Computed values

Q: What does HSE06 give for Al3CuNi2 (#164)?
A: The average volume per atom is 12.2 Å³ per atom.

Q: What does r2SCAN give for ZnCd3Se4 (#160) (in the unit cell of Cd3ZnS4)?
A: The average high-frequency dielectric constant is 6.435 and the long-wavelength refractive index n_∞ averaged over polarisation directions is 2.537.

Task: estimate the TASK result for Y2GeO5 (yttrium oxyorthogermanate) (#36) (+1% biaxial strain parallel to (001)).
Answer: theoretical direct band gap 4.012 eV

Q: What does r²SCAN+rVV10+SOC give for Na2BiInTe4 (P2/m)?
A: The formation energy is -0.63 eV/atom.